Calculations on gaseous Ge(SiH3)4 (name: tetrakis(silyl)germane) with r²SCAN-D4//ωB97X-D3(BJ) (remark: this method's mean absolute error is over its lab check's limit) yield a vertical ionization energy of 9.27 eV.

Calculations on gaseous ZnH (name: zinc monohydride) with CCSD(T)//ωB97X-D3(BJ) (remark: not checked against measurements) yield a vertical ionization energy of 7.85 eV, an adiabatic ionization energy of 7.81 eV, a vertical electron affinity of 0.76 eV, an adiabatic electron affinity of 0.85 eV and an anion vertical detachment energy of 0.95 eV.

With r²SCAN-D4//ωB97X-D3(BJ), we obtain for gaseous IO (name: iodine monoxide) (remark: not checked against measurements) a vertical ionization energy of 9.64 eV, a vertical electron affinity of 2.11 eV, an adiabatic electron affinity of 2.17 eV and an anion vertical detachment energy of 2.19 eV.

With CCSD(T)//ωB97X-D3(BJ), we obtain for gaseous WCl4 (name: tungsten tetrachloride) (remark: not checked against measurements) a vertical ionization energy of 8.32 eV, an adiabatic ionization energy of 8.13 eV, a vertical electron affinity of 1.57 eV, an adiabatic electron affinity of 2.26 eV and an anion vertical detachment energy of 2.85 eV.

Calculations on gaseous TeH(NHMe) (name: hydrido(methylamido)tellurium) with B2GP-PLYP-D3(BJ)//ωB97X-D3(BJ) (remark: not checked against measurements) yield a vertical ionization energy of 8.44 eV, an adiabatic ionization energy of 7.71 eV, an adiabatic electron affinity (the anion is in loosely held pieces) of 0.45 eV and an anion vertical detachment energy (the anion is in loosely held pieces) of 2.30 eV.

With CCSD(T)//ωB97X-D3(BJ), we obtain for gaseous GaHFCl (name: chlorofluorohydridogallium) a vertical ionization energy of 12.09 eV.

With CCSD(T)//ωB97X-D3(BJ), we obtain for gaseous AlBrI (name: bromoiodoaluminium) (remark: not checked against measurements) a vertical ionization energy of 8.14 eV, a vertical electron affinity of 1.99 eV, an adiabatic electron affinity of 2.59 eV and an anion vertical detachment energy of 3.03 eV.

Calculations on gaseous Ge(hmds) (name: (bis(trimethylsilyl)amido)germanium) with B2GP-PLYP-D3(BJ)//ωB97X-D3(BJ) (remark: not checked against measurements) yield a vertical ionization energy of 6.04 eV, an adiabatic ionization energy of 5.64 eV, a vertical electron affinity of 0.40 eV, an adiabatic electron affinity of 0.78 eV and an anion vertical detachment energy of 1.05 eV.

Calculations on gaseous RuFCl (name: chlorofluororuthenium) with CCSD(T)//ωB97X-D3(BJ) (remark: not checked against measurements) yield a vertical ionization energy of 10.31 eV, an adiabatic ionization energy of 10.16 eV, a vertical electron affinity of 2.24 eV, an adiabatic electron affinity of 2.32 eV and an anion vertical detachment energy of 2.41 eV.

Calculations on gaseous TiCl3(NSi2H6) (name: trichloro(disilylamido)titanium) with B2GP-PLYP-D3(BJ)//ωB97X-D3(BJ) (remark: not checked against measurements) yield a vertical ionization energy of 10.30 eV, a vertical electron affinity of 1.62 eV, an adiabatic electron affinity of 2.29 eV and an anion vertical detachment energy of 2.76 eV.

With r²SCAN-D4//ωB97X-D3(BJ), we obtain for gaseous TaH3 (name: tantalum trihydride) (remark: not checked against measurements) a vertical ionization energy of 8.02 eV, an adiabatic ionization energy of 7.82 eV, a vertical electron affinity of 0.80 eV, an adiabatic electron affinity of 0.97 eV and an anion vertical detachment energy of 1.18 eV.

Calculations on gaseous GaMe2(tBu) (name: (tert-butyl)dimethylgallium) with PBE0-D3(BJ)//ωB97X-D3(BJ) yield a vertical ionization energy of 8.23 eV.